DFT results

compound & space group & system & method & result \\
\hline
BiInS3 & R3m & - & rVV10 & formation energy -0.6 eV per atom \\
CuPt4Ba2Ge3 & #115 & - & PET-MAD-S 1.6 (machine-learned potential) & volume 20 Å³ per atom \\
PbZr5Se8 & #12 & - & rVV10 & volume 24 Å³ per atom \\
NiMn4Ta5 & #123 & at 12 GPa & r²SCAN & change in volume -4.353 % \\